compound, system, theory, remark, Hirshfeld (stockholder) charge of rhodium in the product [e]
the gas-phase oxidative addition Rh(acac) + H2S → RhH(acac)(SH), acac: acetylacetonate, ωB97X-D3(BJ), -, 0.39
"oxidative addition of H2O to Rh(hfac)(CO) in the gas phase, giving RhH(hfac)(OH)(CO)", hfac: hexafluoroacetylacetonate, ωB97X-D3(BJ), "a species has a lower, rearranged form", 0.47